Computed values

BeSiSe3 [Cc, no. 9]
functional: DFT (r2SCAN)
net magnetic moment μ: 0.00 Bohr magnetons per atom

Mn4N3 [I4/mmm, no. 139]
functional: DFT (r2SCAN)
enthalpy of formation: -0.56 eV per atom